Computed values

* KSiH3 (P21/m): DFT (PBEsol) direction-averaged hole mass m_h (harmonic mean) 1.862 m0, G_H 9.22 GPa, modulus of elasticity (Hill average) 22.67 GPa, polycrystalline Poisson's ratio ν (Hill average) 0.230, polycrystalline longitudinal sound velocity 4.139 km/s
* Fr2CsK3Cl6 (C2/m): r2SCAN+D4+SOC (remark: doubtful) direction-averaged hole mass m_h (harmonic mean) 1.736 m0
* YTaO4 (C2/m): r2SCAN meta-GGA (remark: doubtful: two programs disagree under PBEsol) direction-averaged hole mass m_h (harmonic mean) 8.872 m0
* TeSeO₆ (R-3, #148), 1/1 SL: DFT (PBEsol) direction-averaged hole mass m_h (harmonic mean) 2.255 m0, G_H 113.1 GPa, modulus of elasticity (Hill average) 254.3 GPa, ω_max(Γ) of the simulation cell 741.3 cm-1, polycrystalline Poisson's ratio ν (Hill average) 0.124, polycrystalline longitudinal sound velocity 6.680 km/s
* Rh₂As₂SeS (P2₁, #4): TASK (remark: doubtful) direction-averaged hole mass m_h (harmonic mean) 0.380 m0
* Ca6SeTe3S2 (C2): DFT (PBEsol) direction-averaged hole mass m_h (harmonic mean) 0.354 m0, G_H 30.75 GPa, modulus of elasticity (Hill average) 75.83 GPa, ω_max(Γ) of the simulation cell 249.2 cm-1, formation energy referenced to the C2/m phases of Ca₆SeTe₅ and Ca₆SeS₅ 40.52 meV atom⁻¹, polycrystalline Poisson's ratio ν (Hill average) 0.233
* Pb₃GeO₈ (R-3, #148): MVS (remark: doubtful: the gap is so narrow that the bands may be inverted) direction-averaged hole mass m_h (harmonic mean) 1.861 m0
* SrCO₃ (Imm2, #44): DFT (PBEsol) (remark: doubtful) direction-averaged hole mass m_h (harmonic mean) 3.536 m0
* InGa₄As₄P (Imm2, #44): r2SCAN meta-GGA direction-averaged hole mass m_h (harmonic mean) 0.135 m0
* Li₂CdPbO₄ (I-42m, #121): DFT (PBEsol) (remark: doubtful) direction-averaged hole mass m_h (harmonic mean) 2.421 m0
* Zr₂GeSnO₈ (I-4, #82): N12 (remark: doubtful) direction-averaged hole mass m_h (harmonic mean) 3.347 m0
* ZnGeN₂ (R-3m, #166): DFT (PBEsol) direction-averaged hole mass m_h (harmonic mean) 0.620 m0, G_H 101.7 GPa, modulus of elasticity (Hill average) 263.9 GPa, c11 446.4 GPa, c12 127.8 GPa
* Li₂AgAl₃Te₆ (P31m, #157): r2SCAN meta-GGA direction-averaged hole mass m_h (harmonic mean) 0.389 m0, ω_max(Γ) of the simulation cell 344.3 cm-1, formation energy referenced to the P3m1 phases of AgAlTe₂ and LiAlTe₂ -0.822 meV atom⁻¹
* Ca₄Sc₄Ga₂O₁₃ (I-42m, #121): DFT (PBEsol) (remark: doubtful) direction-averaged hole mass m_h (harmonic mean) 5.748 m0
* Sr₂InO₃F (P4/nmm, #129): vdW-DF3-opt1 direction-averaged hole mass m_h (harmonic mean) 0.847 m0
* LiMgP (R-3m, #166): DFT (PBEsol) direction-averaged hole mass m_h (harmonic mean) 0.420 m0, G_H 38.86 GPa, modulus of elasticity (Hill average) 93.12 GPa, c11 110.5 GPa, c12 30.69 GPa
* Li4Ag3AuS4 (C2/m): DFT (PBEsol) direction-averaged hole mass m_h (harmonic mean) 0.438 m0, G_H 12.48 GPa, modulus of elasticity (Hill average) 34.11 GPa, ω_max(Γ) of the simulation cell 412.7 cm-1, formation energy referenced to the Cmme phases of LiAgS and LiAuS -3.348 meV atom⁻¹, polycrystalline Poisson's ratio ν (Hill average) 0.367
* MgZn₅Se₄Te₂ (P31m, #157): optB88-vdW direction-averaged hole mass m_h (harmonic mean) 0.281 m0
* Zn4S2SeTe (P-4m2): HSE06 hybrid DFT (remark: doubtful) direction-averaged hole mass m_h (harmonic mean) 0.472 m0
* BaBeGeO₄ (Cm, #8): DFT-LDA direction-averaged hole mass m_h (harmonic mean) 2.134 m0
* B1 CsF: r2SCAN meta-GGA direction-averaged hole mass m_h (harmonic mean) 1.966 m0
* MgBeGeSiAs₄ (I-4, #82): WC direction-averaged hole mass m_h (harmonic mean) 0.206 m0
* K2BaSrI6 (R3): LAK direction-averaged hole mass m_h (harmonic mean) 1.111 m0
* Al₂Ge₂O₇ (C2/m, #12): r2SCAN meta-GGA (remark: doubtful) direction-averaged hole mass m_h (harmonic mean) 1.768 m0